Calculated properties

compound	space group	case	theory	remark	result	experiment
BaMg2P2	P-3m1	-	G0W0 with spin-orbit coupling	-	theoretical band gap 2.14 eV	-
PSe2	C2	-	optB86b-vdW	-	barrier to sliding 4.39 meV/Å²; barrier to sliding, at the harder gap if there are two 4.39 meV/Å²	-
LiAg2Al	Fm-3m	-	r2SCAN+rVV10	-	net moment 0.00 μB/atom	-
8H-SiC	P63mc	-	DFT-r2SCAN	-	density 3.22 g/cm³; energy above competing phases -300 meV/atom; cohesive energy 6.44 eV/atom	SiC (6H, 15R and 3C mixture): density 3.22 g/cm³ (ceramic, hot-pressed, mixed polytypes); SiC (phase not stated): cohesive energy 6.34 eV per atom
(0001)-oriented CsAsTeO6 surface	P312	-	DFT-r2SCAN	-	surface energy 0.35 J/m2	-
Zn2SiO4-III	Pnma	substitutional vanadium on the zinc site	the study of a defect in HSE06 (with r2SCAN's lattice and size correction)	-	defect's donor level by HSE06, below the conduction-band bottom 0.80 eV; defect's deepest level by HSE06, from the nearer band edge 1.01 eV	-
(40-1)-oriented Zr6Sb2N surface	C2/m	-	DFT-r2SCAN	-	surface energy 1.70 J/m2	-
(100)-oriented AgSbSe surface	Pnma	-	DFT-r2SCAN	on (100), next to Ag and Se, at a higher saddle than the lowest, with the bond at 1.83 Å	transition-state energy for splitting H2 in r2SCAN 1.58 eV	-
Sc8N7	Fm-3m	-	DFT-r2SCAN	-	energy of formation -2.04 eV/atom	-
In2Se5	C2	-	DFT-HSE06	-	theoretical band gap 1.94 eV	-
Cs2CrH5	P4/mmm	-	r2SCAN+rVV10	-	volume 20.4 Å³/atom	-
Ag2MgGeTe4	I-4	(121) surface	r2SCAN+rVV10	-	surface energy 0.45 J/m2	-
Ca16SnSi7O32	P1	no spin	DFT-r2SCAN	-	energy of formation -3.21 eV/atom	-
Li2O	Fm-3m	(111) surface	DFT-r2SCAN	-	surface energy 0.66 J/m2	-
SrRh2B2	Fddd	oxygen interstitial defect	DFT-r2SCAN	-	binding energy of one added O atom 2.39 eV; volume that one added O atom takes up 8.9 Å³; change of the cell's net moment with one O atom added 0.00 μB	-
(201)-oriented ScZr2Sb surface	P42/mmc	-	DFT-r2SCAN	-	work function 3.64 eV	-